First-principles data

r2SCAN+U gives CaMnF6 [C2/m, monoclinic] a mean net atomic charge of Ca from Bader analysis of 1.73 e, a mean net atomic charge of Mn from Bader analysis of 2.31 e and a mean net atomic charge of F from Bader analysis of -0.67 e.
r2SCAN meta-GGA gives CeCdV2O8 [I-4m2, tetragonal] a mean net atomic charge of Ce from Bader analysis of 2.49 e, a mean net atomic charge of Cd from Bader analysis of 1.47 e, a mean net atomic charge of V from Bader analysis of 2.26 e and a mean net atomic charge of O from Bader analysis of -1.06 e.
r2SCAN meta-GGA gives Y2AgSi3 [Imm2, orthorhombic] a mean net atomic charge of Y from Bader analysis of 1.67 e, a mean net atomic charge of Ag from Bader analysis of -1.03 e and a mean net atomic charge of Si from Bader analysis of -0.77 e.
r2SCAN meta-GGA predicts that Sr3Al2ZrO9 [P-3m1, trigonal] has a mean net atomic charge of Sr from Bader analysis of 1.62 e, a mean net atomic charge of Al from Bader analysis of 2.60 e, a mean net atomic charge of Zr from Bader analysis of 2.61 e and a mean net atomic charge of O from Bader analysis of -1.41 e.
r2SCAN meta-GGA gives Hf3Pt2Si3 [Cmcm, orthorhombic] a mean net atomic charge of Hf from Bader analysis of 1.54 e, a mean net atomic charge of Pt from Bader analysis of -1.79 e and a mean net atomic charge of Si from Bader analysis of -0.34 e.
r2SCAN+rVV10 gives IrI3 [C2/m, monoclinic] a mean net atomic charge of Ir from Bader analysis of 0.17 e and a mean net atomic charge of I from Bader analysis of -0.06 e.
r2SCAN meta-GGA predicts that PbInF4 [P-1, triclinic] has a mean net atomic charge of Pb from Bader analysis of 1.60 e, a mean net atomic charge of In from Bader analysis of 1.58 e and a mean net atomic charge of F from Bader analysis of -0.80 e.
r2SCAN meta-GGA predicts that Ta3Nb4Au2 [C2/m, monoclinic] has a mean net atomic charge of Ta from Bader analysis of 0.37 e, a mean net atomic charge of Nb from Bader analysis of 0.47 e and a mean net atomic charge of Au from Bader analysis of -1.49 e.
r2SCAN meta-GGA predicts that Fe2Al3Si3 [P21/c, monoclinic] has a mean net atomic charge of Fe from Bader analysis of -1.84 e, a mean net atomic charge of Al from Bader analysis of 1.91 e and a mean net atomic charge of Si from Bader analysis of -0.68 e.
r2SCAN meta-GGA predicts that Zr6CoPt2 [Amm2, orthorhombic] has a mean net atomic charge of Zr from Bader analysis of 1.11 e, a mean net atomic charge of Co from Bader analysis of -2.04 e and a mean net atomic charge of Pt from Bader analysis of -2.30 e.
r2SCAN meta-GGA gives Pt15CuZn4 [P4/mmm, tetragonal] a mean net atomic charge of Pt from Bader analysis of -0.25 e, a mean net atomic charge of Cu from Bader analysis of 0.52 e and a mean net atomic charge of Zn from Bader analysis of 0.82 e.
r2SCAN meta-GGA predicts that In2Sn5 [R-3m, rhombohedral] has a mean net atomic charge of In from Bader analysis of 0.12 e and a mean net atomic charge of Sn from Bader analysis of -0.05 e.
r2SCAN meta-GGA predicts that Sc2ZnSi2 [C2/m, monoclinic] has a mean net atomic charge of Sc from Bader analysis of 1.47 e, a mean net atomic charge of Zn from Bader analysis of -0.37 e and a mean net atomic charge of Si from Bader analysis of -1.28 e.
r2SCAN meta-GGA predicts that LaY3Ga2 [Pmc21] has a mean net atomic charge of La from Bader analysis of 1.06 e, a mean net atomic charge of Y from Bader analysis of 1.25 e and a mean net atomic charge of Ga from Bader analysis of -2.41 e.
r2SCAN meta-GGA gives LaMgPd [P-62m, hexagonal] a mean net atomic charge of La from Bader analysis of 1.28 e, a mean net atomic charge of Mg from Bader analysis of 1.22 e and a mean net atomic charge of Pd from Bader analysis of -2.49 e.
r2SCAN+U predicts that CuMgCoF6 [C2/c, monoclinic] has a mean net atomic charge of Cu from Bader analysis of 1.45 e, a mean net atomic charge of Mg from Bader analysis of 1.79 e, a mean net atomic charge of Co from Bader analysis of 1.54 e and a mean net atomic charge of F from Bader analysis of -0.80 e.
r2SCAN+rVV10 predicts that C21H15NS2 [P-1, triclinic] has a mean net atomic charge of C from Bader analysis of 0.00 e, a mean net atomic charge of H from Bader analysis of 0.06 e, a mean net atomic charge of N from Bader analysis of -1.25 e and a mean net atomic charge of S from Bader analysis of 0.20 e.
r2SCAN meta-GGA gives Tm2Pt [Pnma, orthorhombic] a mean net atomic charge of Tm from Bader analysis of 1.41 e and a mean net atomic charge of Pt from Bader analysis of -2.81 e.
r2SCAN meta-GGA gives WNi9In2 [P4/mmm, tetragonal] a mean net atomic charge of W from Bader analysis of 0.85 e, a mean net atomic charge of Ni from Bader analysis of -0.21 e and a mean net atomic charge of In from Bader analysis of 0.53 e.
r2SCAN+U predicts that NiSnF6 [C2/m] has a mean net atomic charge of Ni from Bader analysis of 1.56 e, a mean net atomic charge of Sn from Bader analysis of 2.88 e and a mean net atomic charge of F from Bader analysis of -0.74 e.
r2SCAN meta-GGA predicts that Sc4CoRu2Sn [R-3m, rhombohedral] has a mean net atomic charge of Sc from Bader analysis of 1.48 e, a mean net atomic charge of Co from Bader analysis of -1.09 e, a mean net atomic charge of Ru from Bader analysis of -1.82 e and a mean net atomic charge of Sn from Bader analysis of -1.17 e.
r2SCAN meta-GGA gives Sr2Ag4AlSn3 [P-4m2, tetragonal] a mean net atomic charge of Sr from Bader analysis of 1.41 e, a mean net atomic charge of Ag from Bader analysis of -0.70 e, a mean net atomic charge of Al from Bader analysis of 0.69 e and a mean net atomic charge of Sn from Bader analysis of -0.23 e.
r2SCAN meta-GGA predicts that Nb3Sb [Pm-3n] has a mean net atomic charge of Nb from Bader analysis of 0.38 e and a mean net atomic charge of Sb from Bader analysis of -1.14 e.
r2SCAN meta-GGA gives HfTaIr6 [P4/mmm, tetragonal] a mean net atomic charge of Hf from Bader analysis of 1.90 e, a mean net atomic charge of Ta from Bader analysis of 1.80 e and a mean net atomic charge of Ir from Bader analysis of -0.62 e.